First-principles data

When Ag8Al in I4/mmm is calculated with GGA-PBEsol, the average DOS within approximately ±0.2 eV of the Fermi level is 0.280 states/eV per atom.
When cubic LaYGaZn in No. 216 is calculated with HSE, the average DOS within approximately ±0.2 eV of the Fermi level is 0.535 states/eV per atom, the average band velocity magnitude at EF is 4.285 10⁵ m/s, the G_Hill is 38.24 GPa, the VRH Young's modulus is 94.19 GPa, the elastic stiffness coefficient c11 is 91.85 GPa and the elastic stiffness coefficient c12 is 41.82 GPa.
When cubic TaRhNi4 in No. 216 is calculated with LDA (remark: doubtful: it includes the strain energy of another functional's geometry), the heat of formation is -0.32 eV/atom.
We ran GGA-PBEsol on triclinic Na3LiSn2O6 in No. 1 and found that its average ε∞ is 3.190 and its directionally averaged long-wavelength refractive index is 1.786.